compound & space group & case & method & total carbon spin population [electrons] & total germanium spin population [electrons] & total silicon spin population [electrons] \\
\hline
4H-SiC & P63mc & Ge on Si's site next to a vacancy of C, 4H polytype, charge +1, spin 1/2, on the hexagonal site of Si and the quasi-cubic site of C, about Cs symmetry & r2SCAN on HSE06 geometries & 0.29 & 0.14 & 0.56 \\